According to r²SCAN on HSE06 geometries, a Sc dopant on a Si site adjacent to a Be dopant on a Si site in 4H-CSi (4H polytype, charge 0, spin 1/2, on the quasi-cubic site of Si and the quasi-cubic site of Si, about C1 symmetry, nucleus: C with 1 C at 1.50 Å, 1 Be at 1.89 Å, 2 Si at 1.95 Å and 1 Sc at 2.40 Å, 1.5 Å from the atom with the most spin) (remark: in a test radical the isotropic part was over 25% off the all-electron value) has an A_iso(¹³C) of 36.9 MHz and a dipolar part of the ¹³C hyperfine interaction, (A∥ − A_iso)/2 of 22.6 MHz.
According to DD-PBE0 on HSE06 geometries, Os at a substitutional site in cubic C in Fd-3m (charge -1, spin 1/2, about C3v symmetry, nucleus: C with 3 C at 1.50 Å and 1 Os at 1.82 Å, 1.82 Å from the atom with the most spin) has an A_iso(¹³C) of 72.9 MHz, a dipolar part of the ¹³C hyperfine interaction, (A∥ − A_iso)/2 of 21.4 MHz and a Voronoi spin population of the atom of 0.176 electrons.
At the DD-PBE0 on HSE06 geometries level, a Ge dopant on a Zr site adjacent to a C dopant on an O site in monoclinic O2Zr (charge +1, spin 1/2, on the O site with 4 Zr at a mean 2.21 Å, about C1 symmetry, nucleus: C with 1 O at 1.41 Å, 1 Ge at 1.90 Å and 2 Zr at 2.33 to 2.72 Å, part of the defect and with the most spin) (remark: this charge is never the stable one) shows an A_iso(¹³C) of 97.0 MHz, a dipolar part of the ¹³C hyperfine interaction, (A∥ − A_iso)/2 of 67.5 MHz and a Voronoi spin population of the atom of 0.716 electrons.